TiW2MoSi8 in Cmmm
functional: PET-OMat-S (machine-learned potential)
Voigt–Reuss–Hill shear modulus: 145.2 GPa
Young's modulus E in the Hill approximation: 346.5 GPa
Poisson's ratio ν<sub>H</sub> in the Hill approximation: 0.193
polycrystalline longitudinal sound velocity: 7.178 km/s
isotropic aggregate V<sub>S</sub>: 4.428 km/s
Debye temperature Θ<sub>D</sub> from the average sound velocity: 607.0 K

ScTiRe<sub>4</sub> intermetallic in F-43m
functional: HSE06 hybrid DFT
calculated VBM–CBM gap: 0.00 eV

beta-Sn, -3% [110] uniaxial strain
functional: HISS+SOC
calculated VBM–CBM gap: 0.00 eV
lab value: unstrained Sn (I41/amd): band gap 0 eV (a metal, no gap)

BrCl<sub>5</sub>InLi<sub>2</sub>Rb in P1
functional: GGA-PBEsol
incompressibility: 15 GPa

LiCd<sub>2</sub>AlSe<sub>4</sub> (lithium cadmium aluminum selenide) in I-42m
functional: GGA-PBEsol
static ε<sub>r</sub>: 9.2

BaRhIrSi<sub>2</sub> (barium rhodium iridium silicide) in I-4m2
functional: PET-OMat-S (machine-learned potential)
remark: without LO-TO splitting
highest optical phonon frequency at Γ: 364 cm^-1

V<sub>5</sub>Pb intermetallic in Cmmm
functional: GGA-PBEsol
volume per atom: 14.5 Å³/atom

BiIn<sub>2</sub>SbSe<sub>4</sub> in P2/m
functional: SOGGA
frequency of the lowest Γ-point optical mode (negative values denote imaginary frequencies): 43.34 cm^-1

CNNb<sub>2</sub> in Amm2
functional: r2SCAN meta-GGA
mass per unit volume: 7.416 g/cm3
average nearest-neighbor distance ⟨d<sub>NN</sub>⟩: 2.105 Å
cell parameter a: 5.879 Å
unit cell dimension b: 9.171 Å
unit-cell parameter c: 5.279 Å
Nb-site bond distance averaged over the first neighbor shell: 2.170 Å

CsSbTe<sub>2</sub> in R3m
functional: evGW@r²SCAN
calculated smallest valence-to-conduction band gap at the same k-point: 1.909 eV

BrI<sub>2</sub>K<sub>2</sub>Na in Immm
functional: PET-OMat-S (machine-learned potential)
formation enthalpy: -1.60 eV atom⁻¹

Ni<sub>7</sub>Ag intermetallic in Fm-3m
functional: HSE06 hybrid DFT
spin polarization P close to the Fermi level: 21.24 %
maximum site-projected spin moment: 1.202 Bohr magnetons

KTlGe (potassium thallium germanide) in P-6m2
functional: r²SCAN+rVV10
formation enthalpy: -0.07 eV atom⁻¹

Y<sub>3</sub>Ru<sub>2</sub>Ni intermetallic in P4/mmm
functional: SevenNet-0 (machine-learned potential)
volume per atom: 19.8 Å³/atom

Co<sub>3</sub>InC (cobalt indium carbide) in Pm-3m
functional: HSE12s
volume per atom: 10.5 Å³/atom

MgAs<sub>2</sub> (magnesium arsenide) in I4<sub>1</sub>22
functional: rMS-RPBEl
volume per atom: 24.8 Å³/atom